DFT results

compound & symmetry & case & functional & remark & result \\
\hline
reaction NH3 + Sn(OH)3(OSn(OH)3) → Sn(OH)3(NH2) + Sn(OH)4 in aqueous solution & - & 1 mol dm⁻³ in pure water, undissociated forms, no explicit solvent & ωB97M-V/SMD//B3LYP-D4 & checked against only a few measurements & change in Gibbs energy on reaction at 25 °C 7.7 kJ mol⁻¹; ΔE_rxn (electronic) 29.3 kJ mol⁻¹ \\
ZrO2:Dy (Pca2₁, 6.25% cation-site substitution, 1.56% of O sites vacant for charge balance) & - & unstressed, one Zr30Dy2O63 special quasi-random structure, single-domain, long axis labelled 1, positive 3 along the polarization relative to the fluorite parent phase & PBEsol & not checked against measurements & elastic tensor component C11 346 GPa; elastic tensor component C22 361 GPa; elastic tensor component C33 356 GPa; elastic tensor component C23 124 GPa; elastic tensor component C13 113 GPa; elastic tensor component C12 143 GPa \\
the reaction RhH(PF3)2* → RhH(PF3)* + PF3* on Al/Rh-terminated RhAl(110) & - & - & r2SCAN+rVV10//rev-vdW-DF2 & this method puts whole depositions too far uphill & reaction energy E_rxn, non-interacting separate adsorbates -0.53 eV \\
reaction 2 RhCp(CO)2(g) + 11 AlH(CH3)2(g) → Rh2Al9(s) + 2 AlCp(g) + 5/2 C2H2(g) + 4 CO(g) + 2 H2(g) + 17 CH4(g) & - & - & CCSD(T) with measured sublimation enthalpies and rev-vdW-DF2's formation energy of the solid & - & change in enthalpy on reaction, ΔH, at 298 K -10.38 eV \\
orthorhombic Hf0.5Zr0.5O2(100) on amorphous SiO2 & - & Hf atom (bonded to 6 O at 2.07 to 2.32 Å; 1.9 Å from the defect's centre; 1.4 Å into the orthorhombic Hf0.5Zr0.5O2 from the interface) at an O vacancy (charge 0; 0.4 Å into the orthorhombic Hf0.5Zr0.5O2 from the interface) in a stack & r2SCAN ΔSCF on HSE06 geometries & atoms' shifts narrowly missed their lab check; one small model of the interface; the alloy is an ordered stand-in; the frozen core made Hf's shifts 21% too large in test molecules & Hf 4f core-level shift relative to the same atom in the defect-free structure -0.65 eV \\
gaseous W(NH2)3 & - & name: triamidotungsten & ωB97M-V//ωB97X-D3(BJ) & - & anion relaxation energy (E_relaxed − E_neutral geometry) 0.00 eV \\
Hf0.5Zr0.5O2:Y (Pca2₁, 12.5% cation-site substitution, 3.12% of O sites vacant for charge balance) & - & (001) film, +2% biaxial strain, one Hf14Zr14Y4O62 SQS & HSE06 on r2SCAN+rVV10 geometries & not checked against measurements & theoretical Eg (counting any defect levels) 5.24 eV \\
gas-phase DEA reaction ZrCl3(OCH2CF3) + e⁻ → ZrCl2(OCH2CF3) + Cl⁻ & - & - & B2GP-PLYP-D3(BJ)//ωB97X-D3(BJ) & not checked against measurements & thermochemical threshold at 0 K 1.50 eV \\
gas-phase dissociation nBu⁺ (rearranged) → 1-C4H8⁺ + H & - & parent molecule: butyl radical & ωB97M-V//ωB97X-D3(BJ) & not checked against measurements & fragmentation energy at 0 K 3.74 eV \\
amorphous Al2O3 on amorphous InGaZnO4 & - & Ga atom (bonded to 5 O at 1.87 to 2.10 Å; 1.1 Å into the amorphous InGaZnO4 from the interface) in a stack & PBEsol ΔSCF on HSE06 geometries & atoms' shifts narrowly missed their lab check; one small model of the interface & ΔEB(Ga 2p) referenced to the average line position inside the a-InGaZnO4 layer 0.25 eV; initial-state contribution to the Ga 2p core-level shift relative to the mean line inside the amorphous InGaZnO4 0.12 eV; final-state screening component of the Ga 2p XPS shift from the mean line in the bulk-like region of the amorphous InGaZnO4 0.13 eV \\
otherwise hydrogen-terminated 4H-SiC(0001) surface with steps one bilayer high & - & reaction F* + H* → HF(g) (recombinative desorption) at two neighbouring atoms of a step's edge (C-F and C-H), cell cross-section 2.62 nm² parallel to the surface & RPBE//r2SCAN+rVV10 & r2SCAN+rVV10 missed its lab check on barriers; a higher saddle may lie on the way; a spin crossing wasn't calculated; its electronic state is in doubt; other bonds change too; the surface rearranged as it relaxed & backward barrier from the adsorbed products 0.71 eV \\
gas-phase reaction Ti(NHMe)(NMe2)3 → Ti(NMe2)3 + NHMe & - & - & a collision-limit estimate on r2SCAN-D4//PBE0-D3(BJ) & not checked against measurements & log10(k∞,max/s⁻¹) at 200 °C -19.2; log10(k∞,max/s⁻¹) at 300 °C -12.5; log10(k∞,max/s⁻¹) at 400 °C -7.9 \\
low-density amorphous structure of InGaZnO4 at 5.24 grams per cubic centimetre & - & O atom (bonded to 1 Ga and 2 Zn at 1.86 to 1.95 Å), melt-quench model no. 2, without defects & r2SCAN with semicore states & such values missed their lab check; a learned potential made the glass & ¹⁷O quadrupole coupling C_Q (eQV_zz/h) -3.36 MHz \\
AlCo & Pm-3m & γ-line for a rigid shift of 1/2[1-11] on the (110) plane, ε⊥ = +3% (tension positive), energies as enthalpies at the resulting constant normal stress & LDA on r2SCAN geometries & not checked against measurements & unstable SFE with out-of-plane relaxation only 1226 mJ/m²; generalized stacking fault energy (GSFE) at the end of the slip path, relaxed only normal to the fault plane 1168 mJ/m² \\
amorphous ternary oxide containing indium and gallium in a mole ratio of 3 to 1 & - & O atom (bonded to 2 In and 1 Ga at 1.83 to 2.17 Å) (the higher in coupling of 2 such), melt-quench model no. 2, without defects & r2SCAN & such values missed their lab check; a learned potential made the glass & ¹⁷O quadrupole coupling C_Q (eQV_zz/h) 5.55 MHz; quadrupolar asymmetry parameter ηQ 0.24 \\
gas-phase reaction Ru(C2H5)Cp(CO) + SiH(OSiH3)3 → RuH(Si(OSiH3)3)(C2H5)Cp(CO) & - & second reactant: a molecular model of a hydride; surface modeled: silica & ωB97X-D3(BJ) & the bond is only partly broken in the product & hydrogen–silicon distance across the broken bond in the product 1.92 Å; BO_Mayer(H–Si) of the broken bond in the product 0.27; length of the new ruthenium–hydrogen bond in the reaction product 1.60 Å; MBO(Ru–H) for the new bond in the product 0.62; length of the new ruthenium–silicon bond in the reaction product 2.33 Å; MBO(Ru–Si) for the new bond in the product 0.82 \\
amorphous ternary oxide containing indium and gallium in a mole ratio of 1 to 5 & - & H atom (neighbours Ga at 1.68 Å (which has 4 O), In at 2.00 Å (5 O); nearest O at 2.52 and 2.54 Å; H at 2.20 Å) at an O vacancy holding two H (charge +1; as two H on metals; the missing O was bonded to 1 In and 3 Ga; nearest metals Ga at 2.1 Å, Ga at 2.3 Å, In at 2.3 Å, Ga at 2.9 Å and In at 3.6 Å) & r2SCAN & a learned potential made the glass; the structure isn't a minimum in HSE06; this form is never the stable one in HSE06 & s-orbital spin population in the atom's PAW sphere 0.019 electrons \\
a free-standing (011) film of 8 cation layers cut from monoclinic (P21/c) Hf0.5Zr0.5O2 & - & Hf and Zr in alternate planes, with 5 H2O taken up on each face per 38 Å² cell & r2SCAN on r2SCAN+rVV10 geometries & not checked against measurements & energy with respect to the bulk monoclinic (P21/c) phase and isolated H2O at 0 K -233.4 meV per cation \\
amorphous ternary oxide containing gallium and zinc in a mole ratio of 1 to 1 & - & O atom (bonded to 1 Ga and 2 Zn; 3.99 Å from the defect) at interstitial H (charge -1; as a hydroxyl; nearest metals Ga at 2.5 Å, Ga at 2.5 Å, Zn at 2.5 Å, Zn at 2.6 Å and Zn at 2.8 Å) & r2SCAN & not checked against measurements; a learned potential made the glass; metals trap two of the electrons, and in HSE06 such forms are almost never as stable as charge +1; without the cell's charged background, about 0.2 eV higher per unit of positive charge; with the core hole its sign may differ & O 1s binding energy shift in the initial-state approximation, relative to the O mean in the pristine film -0.67 eV; initial-state O 1s core-level binding energy shift relative to the same atom in the defect-free structure -0.42 eV \\
two-atom system of uncharged V and Pt in free space & - & lowest electronic state found, relative to the separated-atom limit & scalar-relativistic r2SCAN & not checked against measurements & pair potential V(r) at r = 0.7 Å 707.2 eV; pair potential V(r) at r = 0.8 Å 403.6 eV; pair potential V(r) at r = 0.9 Å 237.4 eV \\
gas-phase oxidative addition Cu(hfac) + H2 → CuH2(hfac) & - & hfac: hexafluoroacetylacetonate & ωB97X-D3(BJ) & - & Hirshfeld charge of Cu in the first reactant 0.47 e; length of the reacting H–H bond in the second reactant 0.76 Å; Mayer bond order (MBO) of the second reactant's reacting H–H bond 1.00 \\
Al0.67Sc0.33N (wurtzite), O content 6.25% of anion sites, compensating cation vacancies 2.08% of cation sites & - & stress-free, single Al31Sc16N45O3 special quasirandom structure, collective polarization reversal through the hexagonal-BN-like intermediate & PBEsol & the same calculation in r2SCAN+rVV10 missed its lab check; real films switch at far lower fields & intrinsic coercive field for forward switching, from the steepest slope of the energy path 9.7 MV/cm; intrinsic Ec from the steepest slope of the path (backward) 9.5 MV/cm \\
(110) MgF2 & - & ligand transfer F* + SiHCl(CH3)2 → Cl* + SiHF(CH3)2, which hands Cl to a top Mg atom (originally bonded to 5 F), simulation cell with a 1.58 nm² cross-section parallel to the surface & rev-vdW-DF2//r2SCAN+rVV10 & r2SCAN+rVV10 missed its lab check on barriers & energy barrier from the adsorbed state 0.83 eV; transition-state energy relative to the separated reactants -0.04 eV; backward barrier from the adsorbed product state 0.36 eV \\
bare NiSi(010), in the setting Pnma, whose b is the shortest axis & - & HfCl4 adsorbed on a full inhibitor layer of butanethiol (bound by BuSH → C4H9S* + H*; 4.4 per nm²), less one molecule per cell,, 1.13 nm² cell & rev-vdW-DF2//r2SCAN+rVV10 & not checked against measurements; includes a rearrangement of the surface; the reference layer relaxed to a lower form; the slab has a lower form & molecular adsorption energy (negative if bound) -1.14 eV \\